First-principles data

trigonal PtRhSr6 in P-31c, substitutional Al impurity at the Pt site, 1 of 4 replaced; HSE; density of states within about 0.4 eV of the Fermi energy: 0.586 states/eV per atom
monoclinic Cu5Ge in C2/m; HSE; density of states within about 0.4 eV of the Fermi energy: 0.227 states/eV per atom
tetragonal AgAl7La2 in P4mm, neutral vacant Ag site, 40 atoms per supercell; GGA-PBEsol; density of states within about 0.4 eV of the Fermi energy: 0.378 states/eV per atom
rhombohedral Au6GaZn8 in R-3; r2SCAN+SOC; density of states within about 0.4 eV of the Fermi energy: 0.249 states/eV per atom
tetragonal MgO4V2 in I41/amd, substitutional Ca impurity at the Mg site, 1 of 4 replaced; r2SCAN+D3(BJ) (remark: not the ground state); density of states within about 0.4 eV of the Fermi energy: 0.392 states/eV per atom; spin polarization near the Fermi level: 99.88 %; net spin magnetisation per cell: 16 μ_B; largest atomic spin magnetic moment: 1.664 μ_B
ScTaAl4 in F-43m, Hf substituting for Sc, 1 in 4; r2SCAN+rVV10+SOC; density of states within about 0.4 eV of the Fermi energy: 0.311 states/eV per atom
cubic Au12Ge in Im-3; r²SCAN; density of states within about 0.4 eV of the Fermi energy: 0.321 states/eV per atom
D019 Co3W, substitutional Ti impurity at the W site, 1 of 6 replaced; MS-PBEl; density of states within about 0.4 eV of the Fermi energy: 0.584 states/eV per atom; spin polarization near the Fermi level: 1.50 %; net spin magnetisation per cell: 7.934 μ_B; largest atomic spin magnetic moment: 0.610 μ_B